Computed values

At the HSE06 level, monoclinic Cu2CdGeTe3S in Cm, no. 8 shows a calculated energy gap of 0.8 eV.

At the HSE06 level, Mg3Se2S in P-3m1 shows a calculated energy gap of 2.8 eV.

Measurements on GeTe (R3m) find an optical gap of 0.8 eV (crystalline, approximate absorption edge, probably Burstein-shifted above the true gap). According to HSE06+D3, orthorhombic GeTe has a calculated energy gap of 0.4 eV.

At the HSE06 level, tetragonal Cu2BeGeS4 in I-42m, no. 121 shows a calculated energy gap of 1.5 eV.